First-principles data

harmonic transition-state theory on RPBE//rev-vdW-DF2 predicts that the reaction HCOOH* → CHOH* + O* on Mo(110) with 1.1 toluene per nm² preadsorbed (slab cell with a surface area of 1.75 nm²) (remark: any barrier to entering the layer is left out) has a log10 γ (reaction probability per gas-phase collision with the surface, no blocking by the layer, 300 °C) of -3.9.